First-principles data

According to DFT-HSE06, interstitial As in 3C-SiC in F-43m (with the pure elements as reservoirs) (remark: a lower state may be missing; the guest may have taken a host atom's site; not checked against measurements) has a defect formation energy at mid-gap of 8.64 eV, a preferred defect charge q with the electron chemical potential at mid-gap of 2 e, a formation energy at the VBM for charge state +2 of 6.42 eV and a formation energy at the VBM for charge state +1 of 7.59 eV.

At the r²SCAN with HSE06 band edges level, O on N's site in Al7BN8 in Cm (an ordered alloy, on the 2a site with 1 B + 3 Al neighbours at a mean 1.83 Å, with the pure elements as reservoirs) (remark: a lower state may be missing; not checked against measurements) shows a defect formation energy at mid-gap of -3.01 eV and a preferred defect charge q with the electron chemical potential at mid-gap of 1 e.

According to DFT-HSE06, W on Ga's site in zinc-blende GaSb in F-43m (with the pure elements as reservoirs) (remark: an unsure finite-size correction; a hybrid suits this metal reservoir poorly; not checked against measurements) has a defect formation energy at mid-gap of 4.07 eV, a preferred defect charge q with the electron chemical potential at mid-gap of 0.00 e, a formation energy at the VBM for charge state +1 of 3.71 eV, a formation energy at the VBM for charge state 0 of 4.07 eV and a formation energy at the VBM for charge state -1 of 4.87 eV.

According to rev-vdW-DF2 with HSE06 band edges, Fe on B's site in h-BN in P63/mmc (with the pure elements as reservoirs) (remark: not converged with the cell's size; not checked against measurements) has a defect formation energy at mid-gap of 6.33 eV and a preferred defect charge q with the electron chemical potential at mid-gap of 0.00 e.